Computed values

[BLYP] Zr2GaN [P63/mmc] (remark: doubtful: it includes the strain energy of another functional's geometry): enthalpy of formation = -1.19 eV atom⁻¹
[DFT-PBEsol] LiMgHgAs [F-43m]: enthalpy of formation = -0.43 eV atom⁻¹